First-principles data

[HSE06+D3(BJ)] triclinic C8H8O2Te2 (P-1, no. 2), at 3 GPa: average volume per atom = 9.7 Å³ per atom